1. Zr2Ti2Te3Se4S in Pm: LDA (remark: doubtful: it includes the strain energy of another functional's geometry) ΔE<sub>mix</sub> vs. P2/m ZrTiSe<sub>2</sub>S<sub>2</sub> and P2/m ZrTiTe<sub>2</sub>Se<sub>2</sub> 8.361 meV per atom